{"compound": "Mo4AlS8 (molybdenum aluminum sulfide)", "space_group": "#119", "method": "DFT-r2SCAN", "average DOS within approximately ±0.4 eV of the Fermi level [states/eV per atom]": 0.405, "spin polarization near the Fermi level [%]": -19.17, "maximum local spin moment [Bohr magnetons]": 0.193}
{"compound": "intermetallic HfPdCuIn", "space_group": "#216", "method": "PET-OMAD-S (machine-learned potential)", "atomic volume [Å³/atom]": 17}